Simulation summary

Within DFT-r2SCAN, Ruddlesden–Popper Sr3Ti2O7 (I4/mmm) is found to have a m* of holes parallel to the (001) plane of 3.0 m₀ and a c-axis hole mass m$_{h}$,c of 1.5 m₀.
MgPd$_{2}$Al$_{5}$ (Immm) was studied in DFT-r2SCAN, where its plasma frequency equals 5.61 eV, its root mean square (RMS) electron velocity on the Fermi surface equals 7.66 ×10⁵ m/s, its bulk resistivity × electron mean free path equals 12.8 ×10⁻¹⁶ Ω m², its minimum plasma frequency equals 4.88 eV, its max. plasma freq. equals 6.34 eV and its product of resistivity and electron mean free path along the most favourable axis equals 10.1 ×10⁻¹⁶ Ω m².
HfIrIn (P$\bar{6}$2m) was studied in DFT-r2SCAN, where its number of electrons in occupied 5p states per In atom equals 2.4 and its centroid of the occupied In 5p PDOS (E$_{F}$ = 0) equals -3.35 eV.
Within DFT-r2SCAN, Li$_{2}$Pd (P6/mmm) is found to have a Li–Li nearest-neighbor distance of 2.44 Å and a Pd–Pd nearest-neighbor distance of 2.68 Å.